When the (010) surface of Sr2YTaO6 (P21/c) (5.9 Å film) is calculated with DFT (LDA), the electron affinity is 1.56 eV. We ran HSE06+D3 on a sheet of Hf3ZrS8 (R-3m) (1 layer) and found that its calculated band-gap energy is 2.05 eV. We ran r2SCAN+D3(BJ)-ATM on a neutral vacancy on the Sc sublattice (V_Sc) (site 2 of 2) in yttrium scandium oxide YScO3 (R3, no. 146) (30-atom cell) and found that its total spin moment m_s of the cell is 3 μB and its largest single-site spin moment (m_max) is 0.761 μB. When a neutral vacancy on the Ta sublattice (V_Ta) in zirconium tantalum germanide Zr3Ta2Ge3 (P63/mcm, no. 193) (32-atom cell) is calculated with DFT (r2SCAN), the average nearest-neighbor outward relaxation at the defect site is -0.025 Å and the maximum host-atom displacement is 0.060 Å.